Calculated properties

monoclinic PtRbSb [P2<sub>1</sub>/c] was studied in r2SCAN+rVV10, where its formation energy equals -0.54 eV/atom.